We ran HSE06-D3(BJ)//r²SCAN+rVV10 on the reaction Si2H6(g) + H* → SiH3* + SiH4(g) (exchange with a surface group; the molecule's Si atom gives one of its own H atoms to the leaving group, and takes the surface's) at a surface Si atom on H-terminated Si(001)-(2×1) under +1.5% in-plane strain (lateral cell area of 2.44 nm²) (remark: not checked against measurements) and found that its activation energy from the adsorbed state is 1.89 eV, its relative energy of the transition state (zero = separated reactants) is 1.35 eV, its reverse barrier from an intermediate is 1.96 eV and its overall reaction barrier, maximum energy rise from any state to a subsequent state, including product desorption is 1.89 eV. We ran ωB97M-V//r²SCAN+rVV10 on the reaction SiMe(NMe2)3 → SiC7H21N3(H)* (in which the surface's O-H bond parts, with what it took from the surface in brackets; SiMe(NMe2)3 = tris(dimethylamino)(methyl)silane) on amorphous SiO2 film surface with an areal OH density of 4.1/nm² (slab cell with a surface area of 1.45 nm²) (remark: r2SCAN+rVV10 missed its lab check on barriers; one patch of a glass that a learned potential made; the adsorbed and transition states count from slightly different forms of the surface; the reference surface relaxed to a lower form; the slab has a lower form) and found that its activation barrier from the adsorbed state is 0.29 eV. We ran ωB97M-V//r²SCAN+rVV10 on the reaction N-MoF5* + N2H4 → N-MoF4(NHNH2)* + HF (co-reactant's ligand exchange; following N-H* + MoF6 → N-MoF5* + HF; the grafted Mo is bonded to one N of the surface; one surface proton has also moved) on β-Si3N4(0001) with 6.0 NH2 and 6.0 NH per nm² (1.50 nm² cell) (remark: r2SCAN+rVV10 missed its lab check on barriers; a higher saddle may lie on the way; the saddle covers only a later part of the step) and found that its activation energy from the adsorbed state is 0.82 eV and its relative energy of the transition state (zero = separated reactants) is 0.02 eV. When the etch step (*Si)SiF3 + HF(g) → *SiH + SiF4(g) (HF breaking the last Si-Si back bond; once the site has reacted with 2 HF) on Si0.5Ge0.5(100)-(2×1), with one H on each dimer atom (at a site where one Si atom starts bonded to F at 1.58, F at 1.59, F at 1.59, Si at 2.33 Å, 1.22 nm² cell) is calculated with ωB97M-V//r²SCAN+rVV10 (remark: r2SCAN+rVV10 missed its lab check on barriers; one random arrangement of the alloy), the activation energy from the adsorbed state is 1.73 eV, the apparent activation barrier relative to the separated reactants is 1.45 eV and the backward barrier from the adsorbed product state is 3.25 eV.